Calculated properties

crystal, space group, case, theory, remark, ideal compressive strength σ_c (first local maximum in true stress) [GPa], nominal compressive strain at the stress maximum [%]
ruthenium monosilicide (RuSi), Pm-3m, "under uniaxial compression along [100], all other stress components relaxed", DFT-PBEsol, not checked against measurements; in r2SCAN an instability sets in before the peak, 96.8, 16